inverse perovskite Ba$_{3}$SiO(0 0 1), 7.4 Å thin film
functional: PET-OMat-S (machine-learned potential)
surface energy γ: 0.27 J/m2

orthorhombic ordered LaHf$_{0.5}$Zr$_{0.5}$Pt(0 0 1) (Ibam), 4.7 Å thin film
functional: HISS
remark: doubtful: it includes the strain energy of another functional's geometry
surface energy γ: 1.22 J/m2

hexagonal Sr$_{6}$SiSn$_{2}$(10$\bar{1}$0) (P$\bar{6}$2m), 14.9 Å thin film
functional: PET-MAD-S 1.6 (machine-learned potential)
surface energy γ: 0.65 J/m2

tetragonal Ti$_{3}$MoGa$_{2}$(1 1 0) (P4/mmm), 11.3 Å thin film
functional: r2SCAN+SOC
surface energy γ: 1.98 J/m2

orthorhombic V$_{11}$Mo(0 0 1) (Immm), 12.6 Å thin film
functional: PBEsol
surface energy γ: 2.80 J/m2

monoclinic Sc$_{5}$GeSe$_{5}$(1 0 0) (C2/m), 17.1 Å thin film
functional: PBEsol
surface energy γ: 1.35 J/m2

trigonal RbTlS(11$\bar{2}$0) (P3m1), 6.4 Å thin film
functional: r2SCAN+D3(BJ)-ATM
surface energy γ: 0.32 J/m2

tetragonal Co$_{3}$PtNi$_{2}$(0 0 1) (I4$_{1}$/amd), 5.3 Å thin film
functional: EAM (force field)
surface energy γ: 2.05 J/m2